Formula & System & Functional & Remark & log10(k/s⁻¹) from the adsorbed state at 100 °C & log10(k/s⁻¹) from the adsorbed state at 200 °C & log10(k/s⁻¹) from the adsorbed state at 300 °C & log10(k/s⁻¹) from the adsorbed state at 400 °C \\
\hline
alpha-cristobalite SiO$_2$ (101) surface, single silanol coverage 4.9 /nm² & reaction O-Mn(iPr-amd)* + H2O + H2O → O-Mn(OH)* + HiPr-amd + H2O (co-reactant's ligand exchange; following O-H* + Mn(iPr-amd)2 → O-Mn(iPr-amd)* + HiPr-amd; the grafted Mn is bonded to one O and one OH of the surface; iPr-amd = N,N'-diisopropylacetamidinato), 1.63 nm² supercell & transition-state theory on r²SCAN+rVV10 & this method missed its lab check on barriers; a barrierless path may exist; a lower path may exist; the products lie above the transition state & 6.6 & 7.6 & 8.3 & 8.8 \\